First-principles data

Sr₂RuSnO₆ in P4/mmm, No. 123; SevenNet-l3i5 (machine-learned potential); elastic stiffness coefficient c44 63.90 GPa; VRH Poisson's ratio 0.289; aggregate compressional wave velocity VP 6.427 km s⁻¹; transverse sound velocity vt of the polycrystalline aggregate 3.502 km s⁻¹; Debye temperature from elastic constants 490.4 K
CaPdSi₂Ge in I4mm, No. 107; SevenNet-0 (machine-learned potential); elastic stiffness coefficient c44 5.01 GPa; VRH Poisson's ratio 0.449; aggregate compressional wave velocity VP 4.197 km s⁻¹; transverse sound velocity vt of the polycrystalline aggregate 1.281 km s⁻¹; Debye temperature from elastic constants 162.9 K
TiAg in P4/mmm, No. 123; r2SCAN meta-GGA; elastic stiffness coefficient c44 68.44 GPa
Sc₂Ti₂ReAl₃ in I4̄m2, No. 119; PET-OMat-S (machine-learned potential); elastic stiffness coefficient c44 83.51 GPa; VRH Poisson's ratio 0.310; aggregate compressional wave velocity VP 5.706 km s⁻¹; transverse sound velocity vt of the polycrystalline aggregate 2.993 km s⁻¹; Debye temperature from elastic constants 386.3 K